Simulation summary

Task: estimate the r²SCAN+rVV10//rev-vdW-DF2 result for the dissociation AlCl3* → AlCl2* + Cl* on the mixed Al/Ni-terminated NiAl(110) surface precovered with 2.4 dmap per nm² (1.64 nm² cell, dmap: 1-dimethylamino-2-propoxide) (remark: the same calculation in rev-vdW-DF2 missed its lab check on clean surfaces' barriers; the layer has a lower arrangement that the search missed; the saddle has no imaginary mode on a rigid slab; the layer rearranges into a higher form than its reference, and a lower one may exist).
Answer: reaction barrier measured from the adsorbed reactant 0.07 eV

Task: estimate the r²SCAN+rVV10 result for the ligand transfer F* + SiCl3(CH3) → Cl* + SiFCl2(CH3), which hands Cl to a top Hf atom (originally bonded to 5 F and 1 O) on amorphous HfO2 with 6.7 F per nm² (1.19 nm² cell) (remark: one patch of a glass that a learned potential made; the surface is metastable, as it has a lower form).
Answer: bond length of the newly formed Cl–Hf bond in the product state 2.35 Å

Q: What does r2SCAN meta-GGA give for beryllium-doped AlSb (F-43m) with a dopant concentration of 2.7×10²⁰ atoms/cm³ (1.56% of the aluminum replaced) (neutral dopant repeated periodically, cell clamped at the dopant-free r2SCAN+rVV10 lattice, SO coupling ignored) (remark: not checked against measurements)?
A: The hole–dopant scattering potential (rms matrix element × cell volume) for states 0.44 Å⁻¹ apart and 0.16 eV from the band edge is 36 eV Å³.

Task: estimate the r2SCAN meta-GGA result for GaP [F-43m] (in shear on (111) along [11-2], other stresses relaxed).
Answer: relative change in shear-plane spacing at 42% shear strain -1.7 %, relative change in shear-plane spacing at 45.5% shear strain -2.2 %, relative change in shear-plane spacing at 49% shear strain -2.6 % and relative change in shear-plane spacing at 52.5% shear strain -3.1 %

Q: What does DD-r²SCAN give for the (H(i)–Si(C)) defect complex in 4H-SiC (at the k site of the C sublattice, magnetization 1 μB (charge state 0) and 0 μB (charge state -1), metastable geometry in charge state 0) (remark: one charge is never the lowest (negative U); such barriers missed their lab check, and real ones can be far lower)?
A: The height of the crossing point above the initial-state minimum in the configuration coordinate diagram, electron capture at q = 0 is 1.50 eV, the Marcus barrier for electron capture in charge state 0 is 1.76 eV, the height of the crossing point above the initial-state minimum in the configuration coordinate diagram, hole capture at q = -1 is 2.15 eV and the Marcus hole-capture barrier, q = -1 is 1.20 eV.

Task: estimate the RPBE//r²SCAN+rVV10 result for the reaction Hf(Me2amd)* + 3 F* → Hf vacancy + HfF3(Me2amd)(g) (Me2amd = N,N'-dimethylacetamidinate) at a top Hf atom (originally bonded to 6 F; already out on the surface, 6.3 Å from its lattice site) on F-covered monoclinic HfO2(-111), 18.3 F atoms/nm² (restructured surface, 1.31 nm² supercell) (remark: not checked against measurements; the surface has many rebuilt forms, and lower ones may exist; the surface is metastable, as it has a lower form).
Answer: desorption energy of the etching product -0.06 eV

Q: What does r²SCAN+rVV10 give for the reaction Ga* + 3 F* + NH3(g) → GaF3(NH3)(g) at the added Ga atom (originally bonded to 6 F) on (01-12) GaF3 with one additional GaF3 unit (simulation cell with a 2.01 nm² cross-section parallel to the surface) (remark: not checked against measurements)?
A: The overall reaction energy per removed atom is 1.27 eV.

Q: What does harmonic transition-state theory on rev-vdW-DF2 give for the reaction Al(CH3CH(CH2)CH3)(Me-amd)* → Al(CH3CH(CH2)CH3)* + Me-amd* on Al/Cu-terminated η2-CuAl(001) (axes b < c < a) (Me-amd: N,N'-dimethylacetamidinate) (remark: this method missed its lab check on barriers; a much lower path may exist)?
A: The decadic logarithm of the forward rate coefficient in s⁻¹ at 200 °C is 2.5, the decadic logarithm of the forward rate coefficient in s⁻¹ at 300 °C is 4.5, the decadic logarithm of the forward rate coefficient in s⁻¹ at 400 °C is 6.0 and the lg(k_rev/s⁻¹) at 300 °C, site-normalised, unit coverages is 6.9.

Q: What does rev-vdW-DF2 give for the elementary step MoI2* + H* → MoI* + HI* on Mo(111)?
A: The stretched Mo-I bond length in the TS geometry (bond breaking) is 3.87 Å, the transition-state I–H distance for the bond being formed is 1.79 Å, the magnitude of the imaginary vibrational wavenumber at the saddle point, slab kept rigid is 272 cm^-1, the net adsorbate charge at the transition state from Bader analysis is -0.67 e and the ZPE correction to the forward barrier is -0.06 eV.

Task: estimate the DD-PBE0 on HSE06 geometries result for Al on Ge's site next to Al on Ge's site in alpha-quartz GeO2 [P3121] (charge -1, spin 1/2, about C1 symmetry, nucleus: O with 1 Ge at 1.71 Å and 1 Al at 1.73 Å, 2.73 Å from the atom with the most spin).
Answer: ¹⁷O A_iso -8.90 MHz, anisotropic ¹⁷O hyperfine coupling constant b (A∥ = a + 2b) -6.06 MHz, quadrupolar coupling constant χ of oxygen-17 -6.23 MHz and Voronoi atomic spin population ρ 0.032 electrons

Q: What does r2SCAN meta-GGA give for In on Si's site next to S on Si's site in diamond cubic Si [Fd-3m] (net spin 0 μB at charge +1 and 1 μB at charge 0) (remark: such values missed their lab check)?
A: The PL FWHM (0 K, electron capture, initial charge +1) is 0.06 eV and the emission FWHM at 0 K for hole capture in charge state 0 is 0.07 eV.

Task: estimate the LC-ωPBE-D3(BJ)/SMD//B3LYP-D4 result for the aqueous cleavage of the Ge-Ge bond of Ge(GeH3)2(OH)-GeH3 (a cluster model of germanium) by HF with H3O⁺ (3 further explicit waters, etchant at 1 mol/L, its parts already together, associative path) (remark: this method missed its lab check).
Answer: ΔG(separated reactants → reactant complex) at 25 °C 5.7 kJ/mol, Gibbs free energy of the first intermediate (adduct) relative to the separated reactants at 25 °C 4.3 kJ/mol, free energy of the second transition state (Ge–Ge bond breaking) with respect to the isolated reactants at 25 °C 167.5 kJ/mol, Gibbs free energy change at 25 °C from the separated reactants to the second intermediate, with the bond broken and a new group bonded to the central atom 149.4 kJ/mol, G(TS3, 2 H transfers) − ΣG(isolated reactants) at 25 °C 153.2 kJ/mol and Gibbs free energy change from the separated reactants to the product complex at 25 °C 4.6 kJ/mol